Simulation summary

Ti substituting for Al at the Σ5 (310)[001] symmetric tilt grain boundary in CsCl-type NiAl, 1.29 solute atoms per nm² by r²SCAN (remark: not checked against measurements) -> segregation energy relative to the equivalent site in bulk NiAl (negative if bound), most stable site -0.29 eV